First-principles data

Calculations on ScCu2InO4 in C2/m with PBEsol yield an electron effective mass of 0.52 m_e.